First-principles data

Si2BON3 [R32, no. 155], species: O2 by DFT-r2SCAN → exothermicity of the O2 uptake reaction 5.98 eV per molecule, first-step gravimetric O2 capacity 38.4 %